{"formula": "tetragonal AgRh₂Sc₃", "sg": "#123", "xc": "DFT (r2SCAN)", "absorption of a small sphere in water (400 to 700 nm) [μm²/μm³]": 24, "absorption of a small sphere in water (700 to 1350 nm) [μm²/μm³]": 6.8}